DFT results

When Nb5Rh2Pt in Pmm2 is calculated with DFT-PBE, the calculated band gap is 0.00 eV.
When CsNaPdH2 in #63 is calculated with DFT-r2SCAN, the ΔEf is -0.28 eV/atom.